Computed values

a-In–Ga–Zn–O with cation ratio In:Ga:Zn = 1:3:6, Zn atom (neighbours O at 1.89 and 1.90 Å; H at 1.73 Å; nearest metal Zn at 2.83 Å; 1.73 Å from the defect) with the most spin in its sphere at an O vacancy holding one H (charge 0; as H on metal; the missing O was bonded to 1 Ga and 3 Zn; nearest metals Zn at 1.8 Å, Ga at 1.9 Å, Zn at 2.2 Å, Zn at 2.7 Å and Zn at 3.5 Å) | HSE06 on r2SCAN geometries (remark: a learned potential made the glass; it may ionize in a larger cell; this form is never the stable one in HSE06) | net s spin on the atom (in its PAW sphere): 0.061 electrons | net p spin on the atom (in its PAW sphere): 0.061 electrons | net d spin on the atom (in its PAW sphere): 0.002 electrons
a-In-Ga-O (cation ratio In:Ga = 1:5), In atom (neighbours O at 2.11, 2.12, 2.15, 2.20 and 2.58 Å; nearest metal Ga at 2.93 Å; 2.09 Å from the defect) at an O vacancy holding one H (charge 0; as H on metal; the missing O was bonded to 1 In and 2 Ga; nearest metals Ga at 1.9 Å, In at 2.1 Å, Ga at 2.1 Å, Ga at 3.1 Å and Ga at 3.6 Å) | HSE06 on r2SCAN geometries (remark: a learned potential made the glass; this form is never the stable one in HSE06) | net s spin on the atom (in its PAW sphere): 0.061 electrons | net p spin on the atom (in its PAW sphere): 0.041 electrons | net d spin on the atom (in its PAW sphere): 0.011 electrons
amorphous InGaZnO4 of low density (5.24 g/cm³), Ga atom (neighbours O at 1.83, 1.84 and 1.89 Å; nearest metal Zn at 2.99 Å; 1.81 Å from the defect) with the most spin in its sphere at an O vacancy (charge +1; the missing O was bonded to 1 In, 2 Ga and 1 Zn; nearest metals Ga at 1.8 Å, Ga at 1.9 Å, In at 2.7 Å, Zn at 2.9 Å and Zn at 3.7 Å) | HSE06 on r2SCAN geometries (remark: a learned potential made the glass; this form is never the stable one in HSE06) | net s spin on the atom (in its PAW sphere): 0.096 electrons | net p spin on the atom (in its PAW sphere): 0.108 electrons | net d spin on the atom (in its PAW sphere): 0.006 electrons
a-In-Ga-O (cation ratio In:Ga = 1:2), O atom (neighbours Ga at 1.86 Å (which has 4 O), Ga at 1.93 Å (5 O), Ga at 1.95 Å (3 O); 4.97 Å from the defect) at an O vacancy (charge +1; the missing O was bonded to 1 In and 2 Ga; nearest metals Ga at 1.7 Å, In at 1.9 Å, Ga at 2.3 Å, In at 2.7 Å and Ga at 3.5 Å) | LAK on r2SCAN geometries (remark: a learned potential made the glass; this form is never the stable one in HSE06) | net s spin on the atom (in its PAW sphere): 0.007 electrons | net p spin on the atom (in its PAW sphere): 0.055 electrons
a-In-Zn-O (cation ratio In:Zn = 1:1), H atom (neighbours In at 1.83 Å (which has 4 O), In at 2.12 Å (5 O); nearest O at 2.71 and 2.72 Å) at an O vacancy holding two H (charge +1; as two H on metals; the missing O was bonded to 2 In and 1 Zn; nearest metals Zn at 1.8 Å, In at 2.1 Å, In at 2.2 Å, In at 3.2 Å and In at 3.4 Å) | r2SCAN (remark: a learned potential made the glass; the structure isn't a minimum in HSE06; this form is never the stable one in HSE06) | net s spin on the atom (in its PAW sphere): 0.026 electrons
a-In–Ga–Zn–O with cation ratio In:Ga:Zn = 5:1:6, O atom (neighbours Ga at 1.84 Å (which has 3 O), Zn at 2.07 Å (5 O), In at 2.21 Å (5 O), In at 2.56 Å (5 O); 2.49 Å from the defect) at an O vacancy holding one H (charge 0; as H on metal; the missing O was bonded to 3 In and 1 Ga; nearest metals In at 2.2 Å, Ga at 2.5 Å, In at 2.7 Å, In at 2.9 Å and Zn at 3.4 Å) | LAK on r2SCAN geometries (remark: a learned potential made the glass; it may ionize in a larger cell; this form is never the stable one in HSE06) | net s spin on the atom (in its PAW sphere): 0.005 electrons | net p spin on the atom (in its PAW sphere): 0.057 electrons
a-In-Zn-O (cation ratio In:Zn = 1:5), Zn atom (neighbours O at 1.95, 1.96 and 2.00 Å; nearest metal Zn at 2.69 Å; 1.85 Å from the defect) at an O vacancy (charge +1; the missing O was bonded to 4 Zn; nearest metals Zn at 1.8 Å, Zn at 1.9 Å, Zn at 2.0 Å, Zn at 2.5 Å and Zn at 3.2 Å) | HSE06 on r2SCAN geometries (remark: a learned potential made the glass; this form is never the stable one in HSE06) | net s spin on the atom (in its PAW sphere): 0.029 electrons | net p spin on the atom (in its PAW sphere): 0.035 electrons | net d spin on the atom (in its PAW sphere): 0.009 electrons
amorphous In-Ga-Zn oxide (In:Ga:Zn = 3:2:1), In atom (neighbours O at 2.13, 2.15, 2.16, 2.17, 2.18 and 2.42 Å; nearest metal Ga at 2.86 Å; 5.12 Å from the defect) at an O vacancy holding one H (charge 0; as H on metal; the missing O was bonded to 1 Ga and 3 Zn; nearest metals Zn at 1.7 Å, Ga at 1.8 Å, Zn at 2.0 Å, In at 3.2 Å and Ga at 3.5 Å) | HSE06 on r2SCAN geometries (remark: a learned potential made the glass; this form is never the stable one in HSE06) | net s spin on the atom (in its PAW sphere): 0.002 electrons | net p spin on the atom (in its PAW sphere): 0.002 electrons | net d spin on the atom (in its PAW sphere): 0.002 electrons